DFT results

With DFT-r2SCAN, we obtain for the 48 In atoms in amorphous indium-gallium oxide (2:1 In:Ga) (pristine, quenched model 4) (remark: not checked against measurements; a learned potential made the glass) a mean initial-state In 1s binding-energy shift (of the 17 bonded to 5 O, relative to the mean of all) of -0.01 eV, a mean initial-state In 1s binding-energy shift (of the 27 bonded to 6 O, relative to the mean of all) of -0.02 eV and a mean initial-state In 1s binding-energy shift (of the 4 bonded to 7 O, relative to the mean of all) of 0.15 eV.